First-principles data

amorphous InGaZnO4 with a low mass density of 5.24 g cm⁻³, O atom (bonded to 2 Ga and 1 Zn; 3.05 Å from the defect) at an O vacancy (charge 0; the missing O was bonded to 2 Ga and 1 Zn; nearest metals Ga at 1.3 Å, Ga at 1.5 Å, Zn at 3.1 Å, Ga at 3.9 Å and In at 3.9 Å) by r2SCAN (remark: such values missed their lab check; a learned potential made the glass) → ¹⁷O quadrupole coupling constant (C_Q) 5.25 MHz, EFG asymmetry parameter η 0.49
amorphous In-Ga-O with In:Ga = 1:5, O atom (bonded to 1 In and 2 Ga at 1.85 to 2.04 Å), quenched structure 5, no defects by LAK on r2SCAN geometries (remark: such values missed their lab check; a learned potential made the glass) → ¹⁷O quadrupole coupling constant (C_Q) 5.54 MHz
amorphous In-Zn-O with In:Zn = 1:2, O atom (bonded to 1 In and 3 Zn; 2.76 Å from the defect) at interstitial H (charge -1; as H on metal; nearest metals Zn at 1.7 Å, Zn at 1.7 Å, Zn at 2.6 Å, Zn at 2.7 Å and Zn at 2.9 Å) by HSE06 on r2SCAN geometries (remark: such values missed their lab check; a learned potential made the glass; usually not the lowest form at this charge; includes a lasting rearrangement of the glass) → ¹⁷O quadrupole coupling constant (C_Q) -3.26 MHz
amorphous Ga-Zn-O with Ga:Zn = 5:1, O atom (bonded to 2 Ga and 1 Zn; 2.30 Å from the defect) at interstitial H (charge -1; as H on metal; nearest metals Ga at 1.5 Å, Zn at 2.1 Å, Ga at 2.5 Å, Ga at 2.8 Å and Ga at 2.9 Å) by LAK on r2SCAN geometries (remark: such values missed their lab check; a learned potential made the glass; usually not the lowest form at this charge) → ¹⁷O quadrupole coupling constant (C_Q) 4.88 MHz